{"compound": "Cr3Si-type Nb3Rh", "system": "Mo on the Nb site, 1-in-24 replacement", "method": "HISS", "average DOS within approximately ±0.4 eV of the Fermi level [states/eV per atom]": 0.513}
{"compound": "TaGe2", "space_group": "P3112", "system": "neutral Ta vacancy, 27-atom cell", "method": "DFT (PBEsol)", "average DOS within approximately ±0.4 eV of the Fermi level [states/eV per atom]": 0.331}
{"compound": "Au5Ag6Cu", "space_group": "Immm", "system": "neutral Au vacancy (site 3 of 3), supercell size: 36 atoms", "method": "r²SCAN+SOC", "average DOS within approximately ±0.4 eV of the Fermi level [states/eV per atom]": 0.264}
{"compound": "MgZn2P2", "system": "(11-20) film, about 8 Å thick (on the ordered crystal's own axes)", "method": "optB88-vdW", "E_vac − E_VBM [eV]": 4.70}
{"compound": "EuCrO3", "space_group": "Pnma", "system": "(001) surface, 8.0 Å film", "method": "DFT (r2SCAN)", "remark": "not the ground state", "net magnetization [Bohr magnetons per atom]": 1.80}
{"compound": "Cd2SSe", "space_group": "Pmm2", "system": "neutral S vacancy (site 2 of 2), 24-atom cell, from the pure elements", "method": "hybrid DFT (HSE06)", "remark": "doubtful: it includes the strain energy of another functional's geometry", "formation enthalpy [eV]": 2.98}
{"compound": "BaPt2As2", "space_group": "I4/mmm", "method": "DFT (r2SCAN)", "ΔEf [eV atom⁻¹]": -0.86}
{"compound": "In3Al2Sb5", "space_group": "R3m", "system": "(11-20) surface, 9.0 Å film", "method": "PET-OMat-S (machine-learned potential)", "γ_surf [J/m²]": 0.40}
{"compound": "NbFe2", "space_group": "Fd-3m", "method": "PBEsol+DMFT", "maximum PM-phase persistent d-shell moment [Bohr magnetons]": 0.854, "max. instantaneous d moment [Bohr magnetons]": 2.020}
{"compound": "Sn4S7O", "space_group": "R3m", "method": "DFT (PBEsol)", "remark": "doubtful", "mean electronic dielectric constant ε∞": 7.098, "static refractive index n(0) averaged over directions": 2.664}
{"compound": "AlB5P5As", "space_group": "Pm", "system": "neutral P vacancy (site 2 of 5), 24-atom cell", "method": "DFT (PBEsol)", "remark": "doubtful: the cell, or its vacuum, may be too small for this result", "average DOS within approximately ±0.4 eV of the Fermi level [states/eV per atom]": 0.149}
{"compound": "In2HfSiO7", "space_group": "Cm", "method": "DFT (r2SCAN)", "average volume per atom [Å³/atom]": 13.5}